Simulation summary

Calculations on Ag₃Na₂KCl₆ (space group C2/m) with r2SCAN+rVV10 yield an electron effective mass along a direction 11° from [101] of 0.37 mₑ, an electron effective mass along the b axis of 0.38 mₑ and an electron effective mass along a direction 26° from [001] of 0.40 mₑ.
Calculations on VCe₂K₂S₆ (space group C2/m) with r2SCAN+rVV10 yield an electron effective mass along the b axis of 26 mₑ and an electron effective mass me* along the a direction of 48 mₑ.
Calculations on Zn₈Co (space group I4/mmm) with DFT-r2SCAN (remark: metallic, and in good metals electrons carry most of the heat) yield a B/G of 3.49, a longitudinal elastic wave velocity (vl) of 4.23 km/s, a shear wave velocity of 1.92 km/s, a mean sound speed of 2.17 km/s, a Debye temperature (ΘD) of 272 K and a minimum lattice thermal conductivity of 0.80 W/mK.
Calculations on Cs₂ZrI₆O₁₈ (space group R3̄) with DFT-r2SCAN yield a B/G of 1.24, a longitudinal elastic wave velocity (vl) of 3.22 km/s, a shear wave velocity of 2.00 km/s, a mean sound speed of 2.21 km/s, a Debye temperature (ΘD) of 252 K and a minimum lattice thermal conductivity of 0.59 W/mK.